DFT results

Crystal & System & Functional & Remark & E_elec(products) − E_elec(reactants) [eV] & Reaction free energy at 200 °C with each gas at 1 bar [eV] & Reaction free energy at 300 °C with each gas at 1 bar [eV] & Reaction free energy at 400 °C with each gas at 1 bar [eV] \\
\hline
reaction of MoO2I2 gas with 3 CH3OH gas to form solid molybdenum, 3 HCHO(g), 2 H2O(g) and 2 HI(g) & - & optB88-vdW//rev-vdW-DF2 & this method missed its lab check, putting depositions too far uphill & 4.25 & 1.84 & 1.44 & 1.04 \\
reaction Ir(C2H4)2Cp(g) + 49/2 H2O2(g) → Ir(s) + 9 CO2(g) + 31 H2O(g) & - & optB88-vdW//rev-vdW-DF2 & this method missed its lab check, putting depositions too far uphill & -77.09 & -86.83 & -88.76 & -90.64 \\
reaction Ru(dmbd)(CO)3(g) + 15 O3(g) → Ru(s) + 9 CO2(g) + 5 H2(g) + 15 O2(g) & dmbd: 2,3-dimethylbutadiene & optB88-vdW//rev-vdW-DF2 & this method missed its lab check, putting depositions too far uphill & -50.25 & -59.01 & -60.71 & -62.39 \\